Relaxed structures from a DFT study of a free-standing (001) film of 6 cation layers cut from polar orthorhombic (Pca21) HfO2; polar axis c, 1×2 cell, with 2 × (OH⁻ added on the positive face and H⁺ added on the negative face), doped with 2 Nd for Hf and 1 O vacancy per 52 Å² cell

They can include metastable forms, forms that only their symmetry keeps from distorting, and reference structures, such as a clean host or a free molecule. Many lattices were held, and may come from another functional. Learned potentials proposed many of the starting structures, and made any amorphous part.

A film (4 H, 22 Hf, 2 Nd and 49 O atoms), relaxed in r2SCAN+rVV10:
77
Lattice="5.0147 0 0 0 10.4495 0 0 0 30.6" pbc="T T F"
H 1.537 1.952 7.007
O 2.145 1.323 7.422
H 3.438 4.812 7.44
O 2.677 4.191 7.492
O 4.637 6.019 8.079
O 0.544 8.656 8.216
O 0.278 3.251 8.338
Hf 3.502 2.511 8.738
Hf 1.169 0.012 8.819
O 4.346 0.652 8.775
Hf 1.162 4.952 8.784
Hf 3.991 7.707 8.909
O 2.741 9.199 9.743
O 2.324 6.548 9.767
O 2.152 1.405 10.012
O 2.676 3.929 10.033
O 0.387 4.691 10.705
O 4.65 7.249 10.697
O 0.501 9.887 10.804
O 4.505 2.151 10.851
Hf 3.702 0.306 11.092
Hf 1.457 8.078 11.168
Hf 1.301 2.867 11.325
Hf 3.601 5.407 11.284
O 2.807 9.234 12.313
O 2.344 1.402 12.441
O 2.275 6.641 12.419
O 2.708 4.039 12.552
O 4.604 5.927 13.142
O 0.41 8.538 13.128
O 0.4 3.313 13.192
O 4.605 0.636 13.254
Hf 1.45 10.341 13.533
Hf 3.656 7.714 13.74
Hf 3.692 2.451 13.816
Hf 1.322 5.088 13.808
O 2.157 1.311 14.949
O 2.482 9.126 14.858
O 2.337 6.4 14.98
O 2.741 3.871 15.079
O 4.678 2.048 15.607
O 0.433 4.663 15.72
O 4.383 7.418 15.652
Nd 3.685 0.063 16.315
Hf 1.409 2.756 16.301
Hf 3.666 5.447 16.299
Nd 1.321 7.937 16.559
O 0.757 10.149 17.15
O 2.795 4.015 17.625
O 2.577 1.47 17.776
O 2.453 6.446 17.766
O 0.372 3.227 18.072
O 4.833 6.17 18.108
O 2.994 9.072 18.069
Hf 1.313 4.97 18.762
Hf 1.541 10.343 19.009
Hf 3.731 2.628 19.091
Hf 3.661 7.539 19.217
O 0.45 8.569 19.438
O 4.923 0.963 19.813
O 2.367 3.798 20.129
O 2.163 6.309 20.201
O 2.487 1.334 20.315
O 4.85 3.947 20.592
O 2.696 9.082 20.634
O 4.536 6.713 21.041
Hf 1.109 7.912 21.365
Hf 3.28 5.091 21.465
Hf 3.847 0.274 21.6
Hf 1.318 2.54 21.628
O 0.172 9.374 22.27
O 4.679 1.847 22.401
O 2.264 3.904 22.683
O 2.239 6.711 22.702
O 2.204 0.824 22.769
H 1.482 0.188 22.928
H 1.986 6.455 23.593
